{"formula": "Cs2AgInCl6 double perovskite", "xc": "DFT (r2SCAN)", "density [g/cm³]": 4.00, "energy above competing phases [meV/atom]": -17, "cohesive energy [eV/atom]": 3.13}
{"formula": "CdSnGeAsP", "sg": "#1", "xc": "Meep, on r2SCAN with the gap of HSE06", "wire grid's extinction ratio at 193 nm [dB]": 17.4, "wire grid's transmittance at 193 nm [%]": 32}
{"formula": "AgPN2", "sg": "#122", "xc": "hybrid DFT (HSE06)", "calculated band gap [eV]": 3.38}
{"formula": "CuAl2-type Ta2Ni", "xc": "DFT (r2SCAN)", "root-mean-square Fermi velocity [10⁵ m/s]": 3.30, "plasma frequency along a [eV]": 3.66, "plasma frequency along b [eV]": 3.66, "plasma frequency along c [eV]": 4.40}